Within r²SCAN, an O atom (bonded to 2 In and 2 Zn; 3.85 Å from the defect) at interstitial H (charge -1; as a hydroxyl; nearest metals Zn at 2.5 Å, Zn at 2.5 Å, Zn at 2.6 Å, In at 2.7 Å and In at 2.7 Å) in amorphous In-Ga-Zn oxide (In:Ga:Zn = 2:1:3) (remark: such values missed their lab check; a learned potential made the glass; metals trap two of the electrons, and in HSE06 such forms are almost never as stable as charge +1; includes a lasting rearrangement of the glass) is found to have a quadrupole coupling C_Q of ¹⁷O of -2.36 MHz and a field-gradient asymmetry η of 0.30.